When an interstitial H atom next to a substitutional Mg impurity at the Si site (Hᵢ–Mg_Si) in low quartz (SiO₂) (charge -1, atom: Mg with 4 O at 1.84 to 2.07 Å, part of the defect) is calculated with DFT (r2SCAN), the net Bader charge on Mg in the ground state is 1.67 e.

When gaseous SnCl2(OtBu)⁺ (singlet, cation of: (tert-butoxo)dichlorotin) is calculated with ωB97X-D3(BJ) (remark: the ion is at best metastable), the ZPVE is 3.508 eV.

When an F atom (in F6Mo; bonded to Mo, and to Al of the surface; one of 4 alike) of reacted MoF6 (turned into F6MoO (with O from the slab, on Al)) on a-Al₂O₃ with F coverage of 7.2 nm⁻² (0.90 nm⁻² coverage) is calculated with r²SCAN+rVV10 (remark: one small patch, and a learned potential made the glass; the surface is metastable, as it has a lower form; other products may be lower), the F–Mo bond length is 2.00 Å, the adsorbate–substrate bond distance d(F–Al) is 1.93 Å and the height relative to the topmost heavy atom of the surface before adsorption is -0.4 Å.

We ran r²SCAN ΔSCF on r²SCAN+rVV10 geometries on a surface Co atom (bonded to 9 Co, and to C of the adsorbate; level with the adsorbate-free surface's top heavy atom) beside reacted thiophene (rearranged) on pristine cobalt (0001) substrate (1.19 nm⁻² coverage) (remark: its lab check passed, but had no case like this; other products may be lower; about the mean of a spin-split line) and found that its ΔE_B(Co 2p3/2) relative to the substrate line is 0.00 eV, its Co 2p3/2 CLS in the initial-state approximation, relative to the substrate peak is -0.06 eV and its Co 2p3/2 core-level shift from the substrate line (final-state part only) is 0.06 eV.

We ran HSE06 on r²SCAN geometries on an O atom (bonded to 3 In; 3.04 Å from the defect) at interstitial H (charge -1; as a hydroxyl; nearest metals In at 2.6 Å, In at 2.7 Å, In at 3.0 Å, Zn at 3.0 Å and In at 3.2 Å) in In-Ga-Zn oxide (amorphous, 4:2:3 metal atomic ratio) (remark: such values missed their lab check; a learned potential made the glass; metals trap two of the electrons, and in HSE06 such forms are almost never as stable as charge +1) and found that its nuclear quadrupole coupling constant C_Q of ¹⁷O is 6.01 MHz.

When Ti-substituted HfO₂ (monoclinic, P21/c) with a Ti cation fraction of 18.8% (σ = 0, single SQS configuration, Hf₂₆Ti₆O₆₄) is calculated with DFT (r2SCAN), the mean static dielectric constant at fixed strain is 20.8, the smallest principal component of the clamped static dielectric tensor is 16.1, the middle eigenvalue of the static dielectric tensor at fixed strain is 21.3 and the highest principal static relative permittivity at constant strain is 24.9.

We ran DFT (PBEsol) on a 6-atom niobium nucleus on the clean TiN(100) surface (minimum-energy configuration found, non-reacted with the surface) (remark: the same calculation in r2SCAN+rVV10 missed its lab check; a larger cell may hold a lower, longer shape) and found that its island binding energy per atom with respect to well-separated adatoms (> 0 if bound) is 2.37 eV, its energy to remove one atom from the cluster as an isolated adatom is 3.53 eV, its E_form per atom (vs. bulk metal) is 1.36 eV, its fragmentation energy into adsorbed clusters of 4 and 2 atoms is 2.31 eV and its fragmentation energy into adsorbed clusters of 3 and 3 atoms is 4.22 eV.

When CH₃CH₂C(O)CHCCHCHCH* → CH₃CHC(O)CHCCHCHCH* + H* on Ru(0001) is calculated with rev-vdW-DF2, the length of the breaking C-H bond in the transition state is 1.47 Å, the modulus of the imaginary harmonic frequency of the transition structure on a rigid slab is 856 cm-1, the net charge on the adsorbate at the saddle point (Bader partitioning) is -1.27 e and the ZPE correction to E_a,fwd is -0.13 eV.

We ran RPBE-D3//r²SCAN+rVV10 on RuCp2 adsorbed on bare amorphous InGaZnO4 (coverage 0.86 per nm², intact) (remark: not checked against measurements; one small patch, and a learned potential made the glass; a bond of the surface opens) and found that its binding energy to the surface (negative if bound) is -1.67 eV.

We ran B2GP-PLYP-D3(BJ)//ωB97X-D3(BJ) on ion-pair production in the gas phase (e + GaH₃(CO) → CO⁺ + GaH₃⁻ + e) (remark: not checked against measurements) and found that its reaction threshold energy from thermochemistry at 0 K is 14.12 eV.

When an unsupported 8-cation-layer HfO₂ (1̄01) slab cleaved from the monoclinic P21/c phase (NH substituted for O on both faces, 1 per face per 35 Å² cell) is calculated with r²SCAN on r²SCAN+rVV10 geometries (remark: not checked against measurements), the E_surf (mean of both faces, relative to the crystal and free NH3 and H2O at 0 K) is 2.1 J m-2, the E_form referenced to monoclinic P21/c bulk and free molecular NH₃ and H₂O at 0 K is 558.0 meV per cation and the ΔE per O → NH substitution vs. the bare slab (NH₃ in, H₂O out, negative if favorable) is 0.966 eV.

When the reaction Si-N + HBr → Si-Br + H-N of one molecule with one Si-N bond in glassy Si₂N₂O (single representative site, d(Si–N) = 1.78 Å, attacked Si coordination: 1 O + 3 N, leaving N coordination: 3 Si, ∠Si–N–Si = 123° and 123° to the breaking bond) is calculated with rev-vdW-DF2 on r²SCAN+rVV10 geometries (remark: the same calculation in r2SCAN+rVV10 missed its lab check on reaction energies; a learned potential made the glass; the molecule splits at another bond first; the attacked bond doesn't fully break), the ΔE_rxn (vs. free molecule + empty glass, negative = favourable) is 1.81 eV.

When Pd2PbBi in Cm (r2SCAN structure, axes c < a < b) is calculated with LAK, the ρλ (constant λ, from direction-averaged σ) is 20.1 ×10⁻¹⁶ Ω m².

We ran hybrid DFT (HSE06) on a vacancy on the N sublattice next to a Si-on-N antisite (V_N–Si_N) in β-Si₃N₄ in P6₃/m (charge -3, spin 1/2, on the N site with 3 Si at a mean 1.74 Å and the N site with 3 Si at a mean 1.74 Å, about C1 symmetry, nucleus: Si with 3 N at 1.74 to 1.79 Å and 1 Si at 2.20 Å, 4.74 Å from the atom with the most spin) (remark: the isotropic part lacks core polarization) and found that its weakest principal silicon-29 hyperfine coupling is -105 MHz, its median-magnitude eigenvalue of A(²⁹Si) is -106 MHz and its ²⁹Si A-tensor eigenvalue of greatest magnitude is -119 MHz.

We ran rev-vdW-DF2 on Ir(MeCp)(chd) adsorbed on Ir(111) precovered with 3.7 NH per nm² (1.61 nm² cell, chd: 1,3-cyclohexadiene) (remark: the search may have missed a lower arrangement of the layer) and found that its longest Ir-C bond length in the adsorbate is 2.27 Å and its longest C–C bond in the adsorbed species is 1.53 Å.

We ran B2GP-PLYP-D3(BJ)//ωB97X-D3(BJ) on the gas-phase dissociative electron attachment e⁻ + Htriaz → (CH3)2CHNN + NHiPr⁻ (parent molecule: 1,3-diisopropyltriazene) (remark: not checked against measurements) and found that its reaction threshold energy from thermochemistry at 0 K is 1.22 eV.

When the intrinsic stacking fault (ISF) on (111) in Ga1 Sb1 in F4̄3m (at an electron carrier density n_e of 10×10^20 cm^-3) is calculated with DFT (r2SCAN) (remark: not checked against measurements), the fault energy per unit area is 41.5 mJ/m².

We ran r²SCAN+rVV10//rev-vdW-DF2 on splitting of chemisorbed CH₃CHC into adsorbed CH₂CHC and a hydrogen adatom on Al-terminated Al₃Ti(110) (remark: not checked against measurements) and found that its reaction energy at infinite separation of the adsorbed species is 0.31 eV.

We ran RPBE//rev-vdW-DF2 on the reaction cyclo[CH2CH2CH2CHCH]* → cyclo[CH2CH2CHCHCH]* + H* on Mo(110) and found that its E_TS − E_IS, with the adsorbed reactant as initial state is 0.54 eV and its E_a,app (from the gas-phase reactant) is -0.02 eV.

When the gas-phase dissociative electron attachment e⁻ + Te(OMe) → Te + OCH3⁻ is calculated with B2GP-PLYP-D3(BJ)//ωB97X-D3(BJ) (remark: not checked against measurements), the reaction threshold energy from thermochemistry at 0 K is 0.62 eV.

We ran DFT (r2SCAN) on an interstitial O atom (Oᵢ) in diamond-cubic Ge (most stable geometry for each charge state) and found that its defect relaxation volume for q = 0 is 13.8 Å3, its minimum dE_f/dε over defect orientations for biaxial tensile strain in the (001) plane, charge state 0 is -82 meV/%, its biaxial strain coefficient of the defect formation energy ((001) plane, tensile positive), highest value over all orientations, charge state 0 is -77 meV/%, its minimum ∂E_form/∂ε over orientations, uniaxial tension along [110] with lateral relaxation, charge state 0 is -78 meV/% and its strain derivative of the defect formation energy for uniaxial stress along [110] (tensile strain positive), charge state 0, maximum over defect orientations is -1 meV/%.

When Ta on Mo's site beside O on S's site in free-standing monolayer 2H-MoS2 is calculated with rev-vdW-DF2 (remark: not checked against measurements), the formation energy when neutral (from bcc Ta, O2 gas, bcc Mo and α-S) is -1.90 eV.

When CH₃NH₂ adsorbed on the ScSi (010) face terminated by scandium and silicon (c axis shortest, b axis longest) is calculated with detailed balance with unit sticking on rev-vdW-DF2 (remark: this method missed its lab check on binding energies; the program warned about an electronic state), the log10 of the rate constant for desorption in s⁻¹ at 200 °C is 4.4, the log10 of the rate constant for desorption in s⁻¹ at 300 °C is 6.4 and the log10 of the rate constant for desorption in s⁻¹ at 400 °C is 7.7.

We ran harmonic transition-state theory on optB88-vdW//rev-vdW-DF2 on splitting of chemisorbed CH₃CH₂C into adsorbed CH₃CHC and a hydrogen adatom on Si-terminated Mo₃Si(110) (remark: the same calculation in rev-vdW-DF2 missed its lab check on barriers) and found that its log10 of the forward rate constant in s⁻¹ at 200 °C is 7.8, its log10 of the forward rate constant in s⁻¹ at 300 °C is 8.5, its log10 of the forward rate constant in s⁻¹ at 400 °C is 9.1 and its 300 °C reverse rate constant per site at unit coverages, log10(k/s⁻¹) is 10.6.